Calculated properties

crystal & space group & system & theory & result \\
\hline
Bi4Se5 & C2/m & - & r2SCAN+rVV10 & D$_{calc}$ 7.69 g/cm^3; energy above the convex hull of competing phases 35 meV/atom; crystal binding energy relative to isolated atoms 3.00 eV/atom; DOS at the Fermi level 0.01 per eV per atom \\
PtNiZnMgS$_4$ & P1, #1 & - & r2SCAN+rVV10 & net magnetic moment μ 0.00 Bohr magnetons per atom \\
(0001)-oriented CdBaPF surface & R-3m, #166 & - & r2SCAN & valence band maximum below the vacuum level 2.90 eV \\
Ir$_8$Co$_8$Sc$_6$Si$_7$ & Fm-3m, #225 & - & r2SCAN & heat of formation -0.74 eV/atom \\
SnScBiO$_5$ & I4/mmm, #139 & - & r2SCAN+rVV10 & D$_{calc}$ 5.98 g/cm^3; energy above the convex hull of competing phases 197 meV/atom; crystal binding energy relative to isolated atoms 5.26 eV/atom \\
SmGdCrNiSi4 & Pmmn & (101) surface & r2SCAN & surface energy σ 1.62 J m-2 \\
Hf2TaWTc3Zn & P4mm & - & a learned potential, on a structure that the potential relaxed and DFT didn't & V$_{MLIP}$ (MLIP-relaxed geometry, not DFT-relaxed) 16.43 A^3/atom; MLFF formation energy E$_{form}$ of the MLFF-optimised structure without DFT re-optimisation -0.326 eV/atom; energy relative to competing phases from a machine-learning potential, on a geometry optimized with the potential but not with DFT 67 meV/atom \\
Te$_2$S$_3$ & P1, #1 & - & r2SCAN+rVV10 & D$_{calc}$ 3.92 g/cm^3; energy above the convex hull of competing phases 20 meV/atom; crystal binding energy relative to isolated atoms 2.83 eV/atom \\